DFT results

formula; case; functional; remark; initial-state In 1s binding-energy shift (relative to its element's mean in the defect-free film) [eV]; initial-state In 1s binding-energy shift (relative to the same atom without the defect) [eV]
amorphous In2O3; "In atom (bonded to 7 O; 3.72 Å from the defect) at an O vacancy (charge 0; the missing O was bonded to 3 In; nearest metals In at 1.8 Å, In at 1.8 Å, In at 2.5 Å, In at 3.4 Å and In at 3.7 Å)"; r²SCAN; "not checked against measurements; a learned potential made the glass; with the core hole its sign may differ"; 0.27; 0.08
amorphous 10:1:1 indium-gallium-zinc oxide; "In atom (bonded to 5 O; 3.67 Å from the defect) at an O vacancy holding two H (charge +2; as one H on metal and a hydroxyl; the missing O was bonded to 2 In, 1 Ga and 1 Zn; nearest metals In at 2.1 Å, Zn at 2.2 Å, In at 2.2 Å, Ga at 2.4 Å and Ga at 3.7 Å)"; r²SCAN; "not checked against measurements; a learned potential made the glass; without the cell's charged background, about 0.2 eV higher per unit of positive charge; with the core hole its sign may differ"; 0.25; 0.04